Within PBEsol, the (100) surface of Zr6MoAg (space group C2/m) (9.3 Å film) is found to have a work function of 4.0 eV.
Within r2SCAN+SOC, Ti8CN4 (space group #115) is found to have a density of states within about 0.4 eV of the Fermi level of 0.516 states/eV per atom.
Substitutional Na on the Mg site (NaMg) in Mg2AgAlS4 (space group #121) (sublattice concentration 1/10) was studied in DD-RSH-CAM, where its computed widest gap near the Fermi level equals 3.519 eV, its computed gap between filled and empty levels equals 0.457 eV, its net spin moment of the cell equals 1 μB and its largest spin moment on one atom equals 0.080 μB.
Substitutional Sc on the In site (ScIn) in Pd5InSe (space group #123) (sublattice concentration 1/4) was studied in PBEsol, where its substitution energy equals -1.6 eV.
PtSnV2Se8 (space group #12) was studied in PBEsol+DMFT, where its largest lasting moment of a d shell in the paramagnet equals 1.285 μB, its largest instantaneous moment of a d shell equals 2.107 μB and its mass enhancement of the quasiparticles equals 2.210.
Within PBEsol, a neutral P-on-Ru antisite (PRu) in RuFeP2 (space group #26) (32-atom simulation cell, with respect to the elemental phases) is found to have a formation energy of 3.4 eV.
CuIn (space group #123) was studied in r2SCAN, where its density of states within about 0.4 eV of the Fermi level equals 0.324 states/eV per atom.
A neutral Ca vacancy (VCa) in CaRu2P2 (space group #139) (simulation box of 25 atoms) was studied in r2SCAN, where its density of states within about 0.4 eV of the Fermi level equals 0.347 states/eV per atom.
Nb4GeSe8 (space group #216) was studied in PET-OMat-S (machine-learned potential), where its formation energy equals -0.7 eV per atom.
Within rev-vdW-DF2, a freestanding sheet of Tl4ZrSe4 (space group #12) (thickness 1 layer) is found to have a cleavage energy of 0.4 J/m².
BaCaB4F16 (space group C2/m) was studied in r2SCAN+rVV10, where its mean distance from Ca to its 6 nearest neighbours equals 2.396 Å and its mean distance from Ba to its 6 nearest neighbours equals 2.654 Å.
Within HSE03, substitutional Zn on the Au site (ZnAu) in Ba2AuCu (space group #26) (sublattice concentration 1/8) is found to have a density of states within about 0.4 eV of the Fermi level of 0.593 states/eV per atom.
A (110) slab of ordered GaP0.5As0.5 (space group #29) (thickness t = 9.6 Å) was studied in PBEsol, where its electron affinity equals 4.3 eV.
Within HSE06, Cd2HgTe3 (space group Pmn21) is found to have a formation energy of -0.5 eV per atom.
Zr4C2AsSe (space group #187) was studied in r2SCAN+SOC, where its density of states within about 0.4 eV of the Fermi level equals 0.368 states/eV per atom.
A (10-10) film of ZrAuIn (about 12 Å thick (on the ordered crystal's own axes)) was studied in optB88-vdW, where its work function equals 4.3 eV.
Substitutional Sb on the Pt site (SbPt) in CaPt2O4 (space group #131) (sublattice concentration 1/8) was studied in r2SCAN, where its density of states within about 0.4 eV of the Fermi level equals 0.524 states/eV per atom.
A (100) slab of Ge2Si (space group #10) (10.3 Å layer with hydrogen surface passivation) was studied in HSE12s, where its computed band gap equals 1.8 eV.
Within r2SCAN+SOC, a neutral Ir vacancy (VIr) (8-fold site) in Ir3InAl2 (space group #123) (24-atom simulation cell, with respect to the elemental phases) is found to have a formation energy of 1.8 eV.
Within HSEsol, the (110) surface of RuPt (space group P4/nmm) (5.7 Å film) is found to have a work function of 5.3 eV.
ordered Ti6ZnAl0.5Ga0.5 (space group #202) was studied in MS-B86bl (remark: doubtful: it includes the strain energy of another functional's geometry), where its energy of mixing from Ti6ZnGa and Ti6ZnAl in the Pm-3 structure equals 0.065 meV/atom.
Within r2SCAN, substitutional Se on the O site (SeO) in Sr2Bi2O2S3 (space group #12) (sublattice concentration 1/6) is found to have a computed widest gap near the Fermi level of 1.925 eV and a computed gap between filled and empty levels of 1.925 eV.
Within HISS, a (11-20) slab of Hf4AlC2Se (space group #187) (thickness t = 5.0 Å) is found to have a work function of 3.6 eV.
Within BEEF-vdW, a (11-20) slab of ordered ZrSb0.5P0.5 (space group #194) (thickness t = 5.7 Å) (remark: doubtful) is found to have a density of states within about 0.2 eV of the Fermi level of 0.271 states/eV per atom.
Ti10ON (space group #2) was studied in r2SCAN, where its mean distance from N to its 6 nearest neighbours equals 2.056 Å.
Within MACE-MPA-0 (machine-learned potential), a neutral Ba-on-Pt antisite (BaPt) (6-fold site) in Ba3Pt7Sn2 (space group #12) (36-atom simulation cell, with respect to the elemental phases) is found to have a formation energy of 2.4 eV.
Nb3Mo3PbGe (space group R3) was studied in HSE12, where its volume equals 17 Å³ per atom.
Ba2Cu3AgO4 (space group #12) was studied in HSE06, where its median energy of the optical transitions equals 6.722 eV.
Within PBEsol, substitutional vanadium on the Cd site in cubic CdS (space group #216) (sublattice concentration 1/16) is found to have a computed widest gap near the Fermi level of 1.145 eV and a computed gap between filled and empty levels of 0.000 eV. In the lab, undoped CdS (sphalerite, F-43m) shows a band gap of 2.42 eV (298 K).
WPt3CuAg (space group #139) was studied in PET-OMAD-S (machine-learned potential), where its shear modulus (Hill average) equals 78.99 GPa, its Young's modulus (Hill average) equals 210.4 GPa, its highest zone-centre vibration of the computed cell equals 205.9 cm⁻¹, its energy of mixing from WPt3Cu2 and WPt3Ag2 in the P4/mmm structure equals 27.15 meV/atom, its Poisson's ratio (Hill average) equals 0.332 and its longitudinal speed of sound in a polycrystal equals 4.216 km/s.
ordered Zn2PBr0.5Cl0.5 (space group #82) was studied in PBEsol, where its mean electron effective mass equals 0.17 electron masses.
Within DD-RSH-CAM, Rb2In2As2O (space group #12) is found to have a computed band gap of 1.7 eV.